PBE+D3(BJ) predicts that trigonal tellurium (space group P3_121) (-1.5% biaxial strain parallel to (10-10), zero out-of-plane strain) has an energy relative to the unstrained cell of 5.873 meV/atom and a mean in-plane stress, positive in tension of -1.811 GPa. MACE-MPA-0 (machine-learned potential) gives vanadium dioxide(B) (space group C2/m) (-3% [100] uniaxial strain) an energy relative to the unstrained cell of 5.275 meV/atom and a uniaxial stress, positive in tension of -4.668 GPa. PBEsol predicts that CuAu-ordered Ga2AsSb (space group P-4m2) (-1.2% biaxial strain in the (001) plane) has an energy relative to the unstrained cell of 2.409 meV/atom and a mean in-plane stress, positive in tension of -1.211 GPa. PBEsol predicts that germanium nitride (space group P31c) (-0.8% biaxial strain parallel to (0001)) has an energy relative to the unstrained cell of 1.784 meV/atom and a mean in-plane stress, positive in tension of -2.817 GPa. EAM (force field) gives Co3Pt2Cu3 (space group P4mm) (-3% biaxial strain in the (001) plane) an energy relative to the unstrained cell of 10.67 meV/atom and a mean in-plane stress, positive in tension of -5.375 GPa. SevenNet-l3i5 (machine-learned potential) gives ScGaN2 (space group P3m1) (+5.4% shear strain between [11-20] and [0001]) an energy relative to the unstrained cell of 5.633 meV/atom and a shear stress of 2.532 GPa. PBEsol gives Cd2SSe (space group R3m) (+3% biaxial strain parallel to (0001), zero out-of-plane strain) an energy relative to the unstrained cell of 17.07 meV/atom and a mean in-plane stress, positive in tension of 3.435 GPa. Tersoff (force field) gives Ge3Si7 (space group Cm) (-1% biaxial strain parallel to (100)) an energy relative to the unstrained cell of 2.472 meV/atom and a mean in-plane stress, positive in tension of -1.929 GPa. MACE-MPA-0 (machine-learned potential) predicts that CoPd (space group P-6m2) (+0.75% uniaxial strain along [0001]) has an energy relative to the unstrained cell of 0.651 meV/atom and a uniaxial stress, positive in tension of 2.060 GPa. PET-OMAD-S (machine-learned potential) gives defect chalcopyrite zinc indium selenide (-1% biaxial strain parallel to (001)) an energy relative to the unstrained cell of 0.807 meV/atom and a mean in-plane stress, positive in tension of -0.498 GPa. SevenNet-0 (machine-learned potential) gives O6SnSr2Zr (space group C2/m) (+1.5% biaxial strain parallel to (001), zero out-of-plane strain) an energy relative to the unstrained cell of 6.343 meV/atom and a mean in-plane stress, positive in tension of 4.690 GPa. PET-MAD-S 1.6 (machine-learned potential) gives zinc-blende aluminum antimonide (-1.6% [110] uniaxial strain) an energy relative to the unstrained cell of 1.674 meV/atom and a uniaxial stress, positive in tension of -1.145 GPa.